Calculated properties

## Ag, (111) film, about 9 Å thick, with Cu for the outermost Ag
DFT-r2SCAN results
average DOS within approximately ±0.2 eV of the Fermi level: 0.297 states/eV per atom